Calculated properties

## Mg$_{2}$ScHf$_{3}$N$_{6}$ (C2/m, #12)
DFT-r2SCAN results
mean Bader basin volume (Mg): 4.8 Å³
mean Bader basin volume (Sc): 8.8 Å³
mean Bader basin volume (Hf): 10.4 Å³
mean Bader basin volume (N): 14.2 Å³

## MnAg$_{2}$Zn$_{4}$ (Cmmm, #65)
DFT-r2SCAN results
states at the Fermi level: 0.34 per eV per atom

## Cr$_{6}$AlSi (Pm-3, #200)
DFT-r2SCAN results
field gradient Vzz (Cr): 2.52 ×10²¹ V/m²
field gradient's asymmetry (Cr): 0.81
quadrupole coupling size (Cr): 9.15 MHz
highest NQR line (Cr): 5.06 MHz
field gradient Vzz (Al): 0.04 ×10²¹ V/m²
field gradient Vzz (Si): 0.35 ×10²¹ V/m²

## CsLiTlSb (R3m, #160)
r2SCAN+rVV10 results
electron density of states mass: 1.1 m_e
effective density of conduction states at 300 K: 3.1e+19 per cm³
distance to the next conduction band: 1.31 eV
hole mass: 0.47 m_e
hole density of states mass: 1.4 m_e
effective density of valence states at 300 K: 4.1e+19 per cm³

## NaAgC5O5·2H2O (Pbcm)
r2SCAN+rVV10 results
mean electron effective mass: 3.60 m_e

## Ta$_{3}$IrAl$_{2}$C (Fd-3m, #227)
DFT-r2SCAN results
volume: 14.3 Å³/atom

## C$_{22}$H$_{22}$CoN$_{4}$O$_{6}$ (P-1, #2)
r2SCAN+rVV10 results
formation energy: -0.25 eV/atom

## K$_{3}$GaS$_{3}$ (P2$_{1}$/c, #14)
r2SCAN+rVV10 results
electron density of states mass: 0.35 m_e
effective density of conduction states at 300 K: 5.2e+18 per cm³
distance to the next conduction band: 0.23 eV
hole mass: 4.9 m_e
hole density of states mass: 6.5 m_e
effective density of valence states at 300 K: 4.2e+20 per cm³

## C$_{32}$H$_{24}$Br$_{4}$N$_{8}$O$_{10}$Zn (P-1, #2)
r2SCAN+rVV10 results
nearest neighbours (Zn–O): 2.09 Å

## PbSnBrCl$_{3}$ (Cmcm, #63)
r2SCAN+rVV10 shifted to the HSE06 gap results
refractive index at long wavelengths: 2.07
electronic permittivity: 4.27
refractive index at 589 nm: 2.19
birefringence at long wavelengths: 0.109
birefringence at 589 nm: 0.210
Abbe number: 9.8

## Y$_{6}$SnP$_{2}$Te$_{3}$ (C2/m, #12)
r2SCAN+rVV10 results
states at the Fermi level per eV per atom of its element (Y 4d): 0.58
states at the Fermi level per eV per atom of its element (Sn 5s): 0.004
states at the Fermi level per eV per atom of its element (Sn 5p): 0.24
states at the Fermi level per eV per atom of its element (P 3p): 0.055
states at the Fermi level per eV per atom of its element (Te 5s): 0.003
states at the Fermi level per eV per atom of its element (Te 5p): 0.091

## Y$_{4}$RhAl$_{12}$ (Im-3m, #229)
DFT-r2SCAN results
unscreened plasma energy of free electrons: 3.47 eV
lowest plasmon: 15.13 eV
sunlight absorbed by an opaque piece: 40 %
daylight through a 10 nm film: 18 %
mean interband ε2 from 800 to 2500 nm: 42